DFT results

Calculations on the reaction aniline → NHPh* + H* (by N-H scission, opening one of the surface's Si-N bonds) on β-Si₃N₄(0001) with Cl and NH coverages of 6.0 and 6.0 nm⁻² (1.50 nm² cell, gas at 10 Pa) with transition-state theory on rev-vdW-DF2//r2SCAN+rVV10 (remark: this method missed its lab check on sticking probabilities; a higher saddle may lie on the way; the product can fall back, so it assumes a further step that takes 1 s; with estimated vibrations) yield a log10 of net reaction events per site per second at 150 °C, disregarding competing reactions of -30.3, a log10 of net reaction events per site per second at 250 °C, disregarding competing reactions of -25.1, a log10 of net reaction events per site per second at 350 °C, disregarding competing reactions of -23.2 and a log10 of net reaction events per site per second at 450 °C, disregarding competing reactions of -22.1.

With HSE06 on r2SCAN geometries, we obtain for an O atom (bonded to 2 In, 1 Ga and 1 Zn; 3.92 Å from the defect) at interstitial H (charge -1; as H on metal; nearest metals Ga at 1.7 Å, Zn at 1.7 Å, Ga at 2.5 Å, Zn at 2.7 Å and Ga at 3.0 Å) in amorphous multicomponent oxide with In, Ga and Zn cations in a mole ratio of 1:2:1 (remark: such values missed their lab check; a learned potential made the glass; usually not the lowest form at this charge; includes a lasting rearrangement of the glass) a ¹⁷O C_Q of -1.55 MHz.

Calculations on gaseous Ir(thd)(CO)2 (name: dicarbonyl(2,2,6,6-tetramethyl-3,5-heptanedionato)iridium) with binary-encounter-Bethe (BEB) theory on Hartree-Fock orbitals with an ωB97M-V threshold (remark: not checked against measurements; Hartree-Fock's electronic state may differ from DFT's) yield a σ_ion (total, electron impact, 70 eV) of 38.2 Å², a σ_ion (total, electron impact, 100 eV) of 38.1 Å², a σ_ion (total, electron impact, 200 eV) of 31.3 Å², a σ_ion (total, electron impact, 500 eV) of 18.9 Å² and a σ_ion (total, electron impact, 1000 eV) of 11.6 Å².

With transition-state theory on HSE06-D3(BJ)//r2SCAN+rVV10, we obtain for tricarbonyl(trimethylenemethane)ruthenium adsorbed on a full inhibitor layer of HCOOH (bound by HCOOH + OH* → CHO2* + H2O; 1.4 per nm²), less one molecule per cell, on methylated amorphous SiO2 (a model of SiOCH), with 2.8 Si-CH3 and 1.4 OH per nm² (1.45 nm² cell) (remark: not checked against measurements; one patch of a glass that a learned potential made; the slab may have a lower form; with estimated vibrations) a base-10 logarithm of the rate constant for desorption of the intact molecule in s⁻¹ at 150 °C of 11.8 and a base-10 logarithm of the rate constant for desorption of the intact molecule in s⁻¹ at 250 °C of 12.9.

Calculations on Al6 cluster on Ir(111) (lowest form found, unreacted with the surface) with r2SCAN+rVV10 (remark: this method missed its lab check) yield an energy gain per atom on clustering of isolated adatoms (positive if clustering is favourable) of 0.23 eV, an excess energy per atom relative to the bulk metal of -1.26 eV, an E_bind per atom, free-atom reference (positive = stable) of 4.99 eV, a reaction energy for dissociation into adsorbed fragments of 4 and 2 atoms of 0.70 eV and a reaction energy for dissociation into adsorbed fragments of 3 and 3 atoms of 0.36 eV.

With transition-state theory on optB88-vdW//r2SCAN+rVV10, we obtain for the reaction CoCp(CO)2 → CoCp(CO)2* (between the inhibitors; CoCp(CO)2 = dicarbonyl(cyclopentadienyl)cobalt) at a full inhibitor layer of bis(dimethylamino)dimethylsilane (bound by SiMe2(NMe2)2 → SiC6H17N2* + ½ H2; 1.9 per nm²) on clean Ru(0001) (1.57 nm² cell, gas at 10 Pa) (remark: not checked against measurements; from a constrained structure, not a true saddle; the inhibitors move aside, over an unknown barrier; the top may be a constrained point on the way into the layer; with estimated vibrations) a log10 of the forward rate constant from the adsorbed state (s⁻¹) at 250 °C of 8.6.

Calculations on a hydrogen interstitial defect adjacent to a nitrogen substitutional in diamond (C) (charge 0, C3v symmetry) with RPBE at r2SCAN's lattice yield a d(H–C) at the defect of 1.043 Å and a d(N–H) at the defect of 1.294 Å.

With RPBE, we obtain for diffusion of Al within the plane of the Σ3 (111)/[11̄0] symmetric tilt GB of FCC Cu (remark: the same calculation in r2SCAN missed its lab check) an activation energy for diffusion along [11̄0] (including any defect formation energy) of 1.64 eV, an activation energy for diffusion along [112̄] (including any defect formation energy) of 1.64 eV, an activation energy difference relative to bulk diffusion, along the easiest direction of 0.01 eV and an activation enthalpy of s·δ·Dgb relative to volume diffusion, lowest-energy direction of 0.01 eV.

Calculations on the gas-phase electron-impact dissociative ionization TiCl₃(OH) + e⁻ → Cl⁺ + TiCl₂(OH) + 2e⁻ with B2GP-PLYP-D3(BJ)//ωB97X-D3(BJ) (remark: not checked against measurements) yield a 0 K thermochemical threshold energy of 16.91 eV.

Calculations on an O atom (bonded to 1 In, 1 Ga and 2 Zn; 2.86 Å from the defect) at an O vacancy holding two H (charge 0; as two H on metals; the missing O was bonded to 3 In; nearest metals In at 2.0 Å, In at 2.2 Å, In at 2.3 Å, Ga at 3.0 Å and Zn at 3.1 Å) in amorphous multicomponent oxide with In, Ga and Zn cations in a mole ratio of 4:2:3 with HSE06 on r2SCAN geometries (remark: such values missed their lab check; a learned potential made the glass) yield a ¹⁷O C_Q of 2.45 MHz.

With r²SCAN, we obtain for a Ga atom (bonded to 5 O; 3.95 Å from the defect) at an O vacancy (charge +2; the missing O was bonded to 1 In, 1 Ga and 1 Zn; nearest metals Zn at 2.3 Å, Zn at 2.8 Å, Ga at 3.0 Å, Ga at 3.0 Å and In at 3.2 Å) in a-InGaZnO₄ (cooling rate 3 K/ps) (remark: such values missed their lab check; a learned potential made the glass) a ⁷¹Ga quadrupole coupling constant (C_Q) of -12.1 MHz and an electric field gradient asymmetry parameter of 0.65.

With transition-state theory on optB88-vdW//r2SCAN+rVV10, we obtain for tetrakis(dimethylamido)hafnium adsorbed on a full inhibitor layer of acetic acid (bound by AcOH + OH* → C2H3O2* + H2O; 3.4 per nm²) on amorphous WO3 with 4.1 OH per nm² (a model of tungsten's native oxide) (1.46 nm² cell, gas at 10 Pa) (remark: not checked against measurements; may be too low, as electrons probably enter the slab's coarsely sampled conduction band; one patch of a glass that a learned potential made; with estimated vibrations) a log10 θeq of the intact molecule at 250 °C, neglecting reactions of -3.5.

With r²SCAN, we obtain for an O atom (neighbours Ga at 1.86 Å (which has 4 O), In at 2.16 Å (5 O), In at 2.23 Å (6 O), In at 2.33 Å (6 O); 2.77 Å from the defect) at an O vacancy (charge +1; the missing O was bonded to 2 In, 1 Ga and 1 Zn; nearest metals Ga at 1.8 Å, In at 2.3 Å, In at 2.4 Å, Zn at 2.5 Å and Ga at 3.2 Å) in amorphous multicomponent oxide with In, Ga and Zn cations in a mole ratio of 2:1:3 (remark: a learned potential made the glass; it may ionize in a larger cell; this form is never the stable one in HSE06) a s-orbital spin population in the atom's PAW sphere of 0.006 electrons and a np↑ − np↓ within the atomic PAW sphere of 0.033 electrons.

With rev-vdW-DF2 with spin-orbit coupling, we obtain for a 5-layer stack of WS2 in AbA CaC AbA BaB AcA stacking (sites lettered from the bottom, anions in capitals) (remark: not checked against measurements) a CB edge position (0.53 of the way from the zone centre to K) vs. top vacuum level of -4.461 eV, a proportion of the conduction-band-edge state localised in layer 1 from the bottom of 16 %, a proportion of the conduction-band-edge state localised in layer 2 from the bottom of 47 %, a proportion of the conduction-band-edge state localised in layer 3 from the bottom of 30 %, a proportion of the conduction-band-edge state localised in layer 4 from the bottom of 6 % and a proportion of the conduction-band-edge state localised in layer 5 from the bottom of 1 %.

With PBEsol ΔSCF on r2SCAN+rVV10 geometries, we obtain for a C atom (in C2H6N; bonded to 3 H and N; one of 2 alike) of reacted HfCp(NMe2)3 (split into C9H17HfN2 (on Mo and O) and C2H6N (on Mo)) on Mo(110) surface with a 1/2 ML (2×1) oxygen overlayer in threefold sites (coverage 0.89 per nm²) (remark: its lab check passed, but had no case like this; other products may be lower) a C 1s BE (vs. EF, one-point calibration to experiment) of 285.18 eV.

With rev-vdW-DF2 on r2SCAN+rVV10 geometries, we obtain for the reaction Si-N + H2O → Si-OH + H-N of one molecule with one Si-N bond in H-containing amorphous SiBCN (8 at.% H, simulated as Si₂₈B₂₄N₅₄C₈H₁₀) (at one 1.71 Å bond picked as typical, with the attacked Si bonded to 3 N and 1 C, and the leaving N to 1 H and 2 Si at angles of 114° and 128° to the bond) (remark: not checked against measurements; the glass is a bond-switching model; this glass's gap and easiest reactions may be those of defects) an E(pre-reaction complex) − E(empty glass) − E(free molecule) of -0.64 eV.